Boltzmann equation in PET-MAD, on a structure that the potential relaxed and DFT didn't gives boron nitride (P63mc, No. 186) (temperature: 300, grain: 20) a mean phonon thermal conductivity κph at 300 K and 20 nm grain size from the Boltzmann transport equation with a machine-learned interatomic potential of 12.33 W/(m K).
Boltzmann equation in PET-MAD, on a structure that the potential relaxed and DFT didn't predicts that Be2GeS4 (P-42m, No. 111) (temperature: 300, grain: 20) has a mean phonon thermal conductivity κph at 300 K and 20 nm grain size from the Boltzmann transport equation with a machine-learned interatomic potential of 6.21 W/(m K).
Boltzmann equation in PET-MAD, on a structure that the potential relaxed and DFT didn't predicts that AlN (F-43m) (temperature: 300, grain: 20) has a mean phonon thermal conductivity κph at 300 K and 20 nm grain size from the Boltzmann transport equation with a machine-learned interatomic potential of 39.79 W/(m K).
Boltzmann equation in PET-MAD, on a structure that the potential relaxed and DFT didn't predicts that Al2Zn3Si7Se4 (P-4m2, No. 115) (temperature: 300, grain: 20) has a mean phonon thermal conductivity κph at 300 K and 20 nm grain size from the Boltzmann transport equation with a machine-learned interatomic potential of 3.98 W/(m K).
Boltzmann equation in PET-OMat, on a structure that the potential relaxed and DFT didn't predicts that Fe4B6O13 (I-43m, No. 217) (temperature: 300, grain: 20) has a mean phonon thermal conductivity κph at 300 K and 20 nm grain size from the Boltzmann transport equation with a machine-learned interatomic potential of 4.39 W/(m K).
Boltzmann equation in PET-MAD, on a structure that the potential relaxed and DFT didn't gives zinc germanium nitride (Pmc21, No. 26) (temperature: 300, grain: 20) a mean phonon thermal conductivity κph at 300 K and 20 nm grain size from the Boltzmann transport equation with a machine-learned interatomic potential of 9.91 W/(m K).
Boltzmann equation in PET-MAD, on a structure that the potential relaxed and DFT didn't gives CuLaO2 (R-3m, No. 166) (temperature: 300, grain: 20) a mean phonon thermal conductivity κph at 300 K and 20 nm grain size from the Boltzmann transport equation with a machine-learned interatomic potential of 3.39 W/(m K).
Boltzmann equation in PET-MAD, on a structure that the potential relaxed and DFT didn't predicts that lithium niobite (P63/mmc, No. 194) (temperature: 300, grain: 20) has a mean phonon thermal conductivity κph at 300 K and 20 nm grain size from the Boltzmann transport equation with a machine-learned interatomic potential of 6.93 W/(m K).
Boltzmann equation in PET-MAD, on a structure that the potential relaxed and DFT didn't predicts that bixbyite-type alumina (temperature: 300, grain: 20) has a mean phonon thermal conductivity κph at 300 K and 20 nm grain size from the Boltzmann transport equation with a machine-learned interatomic potential of 6.90 W/(m K).
Boltzmann equation in PET-MAD, on a structure that the potential relaxed and DFT didn't predicts that BeZnGeS4 (I-4, No. 82) (temperature: 300, grain: 20) has a mean phonon thermal conductivity κph at 300 K and 20 nm grain size from the Boltzmann transport equation with a machine-learned interatomic potential of 2.81 W/(m K).
Boltzmann equation in PET-MAD, on a structure that the potential relaxed and DFT didn't predicts that Ca7Li2O8 (P-3m1, No. 164) (temperature: 300, grain: 20) has a mean phonon thermal conductivity κph at 300 K and 20 nm grain size from the Boltzmann transport equation with a machine-learned interatomic potential of 6.15 W/(m K).
Boltzmann equation in PET-MAD, on a structure that the potential relaxed and DFT didn't gives SnZrO4 (P2/m, No. 10) (temperature: 300, grain: 20) a mean phonon thermal conductivity κph at 300 K and 20 nm grain size from the Boltzmann transport equation with a machine-learned interatomic potential of 7.25 W/(m K).
Boltzmann equation in PET-MAD, on a structure that the potential relaxed and DFT didn't gives Be3ZnMgS5 (Imm2, No. 44) (temperature: 300, grain: 20) a mean phonon thermal conductivity κph at 300 K and 20 nm grain size from the Boltzmann transport equation with a machine-learned interatomic potential of 6.32 W/(m K).
Boltzmann equation in PET-MAD, on a structure that the potential relaxed and DFT didn't gives Al3YO6 (C2/m, No. 12) (temperature: 300, grain: 20) a mean phonon thermal conductivity κph at 300 K and 20 nm grain size from the Boltzmann transport equation with a machine-learned interatomic potential of 6.45 W/(m K).
Boltzmann equation in PET-MAD, on a structure that the potential relaxed and DFT didn't gives TiScSbO6 (P42nm, No. 102) (temperature: 300, grain: 20) a mean phonon thermal conductivity κph at 300 K and 20 nm grain size from the Boltzmann transport equation with a machine-learned interatomic potential of 5.16 W/(m K).
Boltzmann equation in PET-MAD, on a structure that the potential relaxed and DFT didn't gives TaBO4 (I41/amd) (temperature: 300, grain: 20) a mean phonon thermal conductivity κph at 300 K and 20 nm grain size from the Boltzmann transport equation with a machine-learned interatomic potential of 8.43 W/(m K).